Computed values

We ran DFT-r2SCAN on CdB₂O₄ (Ama2, No. 40) and found that its theoretical bandgap energy is 4.1 eV.